Simulation summary

crystal & space group & case & theory & remark & result & observed \\
\hline
TlCsF$_{3}$ & Fm$\bar{3}$m & +1% biaxial strain in the (001) plane & DFT (LDA) & - & crystallographic density D$_{x}$ 6.363 g cm⁻³; mean NN distance 2.423 Å; shortest Cs nearest-neighbour distance 3.311 Å; longest Cs–X distance (X = first-shell neighbor) 3.334 Å; ε$_{zz}$ (z normal to the (001) plane) -0.493 % & - \\
Ta$_{2}$Se$_{5}$ & Pmm2 & - & DFT-PBEsol & - & crystallographic density D$_{x}$ 7.040 g cm⁻³; mean NN distance 2.458 Å; lattice parameter a 4.874 Å; unit-cell parameter b 9.266 Å; cell length c 7.905 Å; avg. 1NN shell distance (Se site) 2.529 Å & - \\
Zn$_{5}$CuO$_{6}$ & P3m1 & - & DFT-PBE & - & crystallographic density D$_{x}$ 5.501 g cm⁻³; mean NN distance 1.989 Å; lattice parameter a 3.268 Å; cell length c 15.87 Å; mean distance d$_{avg}$ of the 4 nearest atoms from the Cu site 1.991 Å & - \\
WN (tungsten mononitride) & P6$_{3}$/mmc & - & DFT-PBE & - & crystallographic density D$_{x}$ 16.04 g cm⁻³; mean NN distance 2.197 Å; lattice parameter a 2.852 Å; cell length c 5.816 Å; mean distance d$_{avg}$ of the 6 nearest atoms from the W site 2.197 Å & WN (hexagonal, P-6m2): density = 15940 kg/m³ \\
AlGaBP$_{3}$ & Cm & - & rev-vdW-DF2 & - & crystallographic density D$_{x}$ 3.277 g cm⁻³; mean NN distance 2.142 Å; lattice parameter a 15.44 Å; unit-cell parameter b 3.410 Å; cell length c 8.031 Å; angle β between the conventional lattice vectors a and c 106.1 ° & - \\
NbRbF$_{3}$ & Pm$\bar{3}$m & +2.4% uniaxial strain along [110] & DFT-PBE & - & crystallographic density D$_{x}$ 4.733 g cm⁻³; mean NN distance 2.344 Å; shortest Rb nearest-neighbour distance 3.007 Å; longest Rb–X distance (X = first-shell neighbor) 3.154 Å; mean strain normal to the load axis -1.223 % & - \\
GeTiO$_{3}$ & R$\bar{3}$ & - & DFT-PBEsol & - & crystallographic density D$_{x}$ 3.997 g cm⁻³; mean NN distance 1.914 Å; lattice parameter a 4.979 Å; cell length c 19.56 Å; mean distance d$_{avg}$ of the 6 nearest atoms from the Ge site 2.689 Å & - \\
Ga$_{2}$NiLi & Fm$\bar{3}$m & - & DFT-PBE & - & crystallographic density D$_{x}$ 6.517 g cm⁻³; mean NN distance 2.570 Å; lattice parameter a 5.935 Å; mean distance d$_{avg}$ of the 8 nearest atoms from the Ni site 2.570 Å & - \\
Ga3AlP4 & Cm & - & DFT (LDA) & - & crystallographic density D$_{x}$ 3.797 g cm⁻³; mean NN distance 2.334 Å; lattice parameter a 14.17 Å; unit-cell parameter b 3.807 Å; cell length c 6.590 Å; angle β between the conventional lattice vectors a and c 117.7 ° & - \\
CuCo & Cmme & - & DFT-PBE & - & crystallographic density D$_{x}$ 8.799 g cm⁻³; mean NN distance 2.423 Å; lattice parameter a 2.653 Å; unit-cell parameter b 4.146 Å; cell length c 8.404 Å; mean distance d$_{avg}$ of the 8 nearest atoms from the Cu site 2.490 Å & - \\
TaSiC$_{2}$ & P6$_{3}$mc & - & DFT-PBE & - & crystallographic density D$_{x}$ 7.765 g cm⁻³; mean NN distance 1.970 Å; lattice parameter a 3.224 Å; cell length c 11.07 Å; mean distance d$_{avg}$ of the 4 nearest atoms from the Ta site 2.089 Å & - \\
PbAg$_{3}$P$_{7}$ & P2$_{1}$/m & - & DFT (r2SCAN) & - & crystallographic density D$_{x}$ 5.396 g cm⁻³; mean NN distance 2.316 Å; lattice parameter a 6.459 Å; unit-cell parameter b 11.31 Å; cell length c 6.652 Å; angle β between the conventional lattice vectors a and c 108.7 ° & - \\
ordered ZrGe$_{0.5}$Si$_{0.5}$O$_{4}$ & Cmm2 & - & DFT-PBEsol & - & crystallographic density D$_{x}$ 5.365 g cm⁻³; mean NN distance 1.875 Å; lattice parameter a 6.437 Å; unit-cell parameter b 6.485 Å; cell length c 6.097 Å; mean distance d$_{avg}$ of the 6 nearest atoms from the Zr site 2.082 Å & - \\
AuGd$_{2}$Sb$_{4}$ & P$\bar{4}$m2 & - & DFT-PBEsol & - & crystallographic density D$_{x}$ 9.162 g cm⁻³; mean NN distance 2.942 Å; lattice parameter a 4.368 Å; cell length c 9.485 Å; avg. 1NN shell distance (Sb site) 3.304 Å & - \\
ordered Sc$_{0.5}$In$_{0.5}$N & P4/mmm & - & DFT (r2SCAN) & - & crystallographic density D$_{x}$ 6.432 g cm⁻³; mean NN distance 2.290 Å; lattice parameter a 3.238 Å; cell length c 4.623 Å; mean distance d$_{avg}$ of the 6 nearest atoms from the Sc site 2.297 Å & - \\
ordered Sn$_{0.5}$Si$_{0.5}$O$_{2}$ & I$\bar{4}$ & - & DFT-PBE & - & crystallographic density D$_{x}$ 3.150 g cm⁻³; mean NN distance 1.694 Å; lattice parameter a 5.324 Å; cell length c 7.840 Å; mean distance d$_{avg}$ of the 4 nearest atoms from the Sn site 1.957 Å & - \\
NaCl-type indium(III) arsenide & - & - & DFT-PBEsol & - & crystallographic density D$_{x}$ 7.009 g cm⁻³; mean NN distance 2.822 Å; lattice parameter a 5.644 Å; mean distance d$_{avg}$ of the 6 nearest atoms from the In site 2.822 Å & InAs (F-43m): density = 5.66 g/cm³ (300 K) \\
SnO$_{2}$ (stannic oxide) & P6$_{2}$22 & - & DFT-PBE & - & crystallographic density D$_{x}$ 3.611 g cm⁻³; mean NN distance 1.944 Å; lattice parameter a 6.020 Å; cell length c 6.624 Å; mean distance d$_{avg}$ of the 4 nearest atoms from the Sn site 1.944 Å & SnO2 (cassiterite, P42/mnm): density = 6.99 g/cm³ (pure material) \\
Mn6CuZnN2 & P4/mmm & - & DFT (LDA) & - & crystallographic density D$_{x}$ 8.116 g cm⁻³; mean NN distance 1.990 Å; lattice parameter a 3.678 Å; cell length c 7.360 Å; mean distance d$_{avg}$ of the 12 nearest atoms from the Cu site 2.592 Å & - \\
L10 PdZn & - & - & DFT-PBE & doubtful & crystallographic density D$_{x}$ 9.859 g cm⁻³ & - \\
MgBaOS & R3m & - & DFT-PBEsol & - & crystallographic density D$_{x}$ 4.438 g cm⁻³; mean NN distance 2.546 Å; lattice parameter a 3.815 Å; cell length c 18.67 Å; mean distance d$_{avg}$ of the 3 nearest atoms from the Ba site 2.583 Å & - \\
safflorite (cobalt diarsenide) & Pnnm & - & DFT-PBEsol & - & crystallographic density D$_{x}$ 7.657 g cm⁻³; mean NN distance 2.322 Å; lattice parameter a 5.064 Å; unit-cell parameter b 5.830 Å; cell length c 3.067 Å; mean distance d$_{avg}$ of the 6 nearest atoms from the Co site 2.335 Å & density = 7.2 g/cm³ (orthorhombic) \\
Mo2Ta2CN3 & P3m1 & - & DFT-PBE & - & crystallographic density D$_{x}$ 11.81 g cm⁻³; mean NN distance 2.202 Å; lattice parameter a 2.928 Å; cell length c 11.52 Å; mean distance d$_{avg}$ of the 3 nearest atoms from the Ta site 2.214 Å & - \\
VGaS$_{2}$Se$_{2}$ & P$\bar{6}$m2 & - & PBE+D3(BJ) & - & crystallographic density D$_{x}$ 5.125 g cm⁻³; mean NN distance 2.471 Å; lattice parameter a 3.385 Å; cell length c 11.19 Å; mean distance d$_{avg}$ of the 6 nearest atoms from the Ga site 2.447 Å & - \\